{"compound": "Mn3MoO6", "space_group": "R-3", "method": "HSE06", "calculated band gap [eV]": 1.2}
{"compound": "InGa5AsP5", "space_group": "P3m1", "method": "HSE06", "calculated band gap [eV]": 1.3}